Formula & Case & Functional & Remark & Result \\
\hline
cubic diamond (C) & rhenium at a substitutional site, charge state -1, free-carrier scattering neglected & PBEsol (partly with r²SCAN force constants) + T-matrix and Boltzmann transport & the same calculation in r2SCAN missed its lab check on dopants that give free carriers; rough, as it's largely extrapolated to long waves; from a small supercell, whose images affect the defect strongly & lattice thermal conductivity at 300 K (1e21 defects/cm³) 85.9 W/(m K) \\
cubic In$_2$O$_3$ & magnesium replacing indium, In position of site symmetry C2, defect charge -1, defect density 1E20/cm³, electron-phonon scattering not included & r²SCAN + T-matrix and Boltzmann transport & this method missed its lab check on dopants that give free carriers; the defect's scattering is probably a little low & lattice thermal conductivity at 300 K (free paths limited by boundaries to 20 nm) 3.62 W/(m K); lattice thermal conductivity at 300 K (free paths limited by boundaries to 100 nm) 6.05 W/(m K); lattice thermal conductivity at 300 K (free paths limited by boundaries to 1000 nm) 10.2 W/(m K) \\